First-principles data

formula; symmetry; system; method; result
Hg3STe2; I-4m2; -; PBE; formation energy -0.2 eV/atom
rock-salt YS; Fm-3m; external pressure of 1 GPa; r²SCAN; "density of states within about 0.2 eV of the Fermi level 0.434 states/eV per atom; mean Fermi velocity 9.117 10⁵ m/s"
molybdenum vanadium carbide MoVC2; R-3m; -; PBEsol; "resistivity times mean free path, ρλ (mean over directions) 6.001 10⁻¹⁶ Ω m²; resistivity times mean free path, ρλ (in the basal plane) 5.999 10⁻¹⁶ Ω m²; resistivity times mean free path, ρλ (along c) 6.005 10⁻¹⁶ Ω m²; Poisson's ratio (Hill average) 0.254; longitudinal speed of sound in a polycrystal 9.030 km/s; transverse speed of sound in a polycrystal 5.186 km/s"
β-SrCN2; R-3m; +1.6% biaxial strain in the (0001) plane, other dimensions held; PET-OMAD-S (machine-learned potential); "energy relative to the unstrained cell 2.977 meV/atom; mean in-plane stress, positive in tension 1.712 GPa"